DFT results

| formula | space group | system | functional | result |
|---|---|---|---|---|
| Al1 C1 Hf1 Nb1 | #164 | - | GGA-PBEsol | DOS near E_F (about ±0.4 eV) 0.348 states/eV per atom |
| Ag | Fm-3m | (111) surface, 4.8 Å film | GGA-PBE | DOS near E_F (about ±0.2 eV) 0.305 states/eV per atom |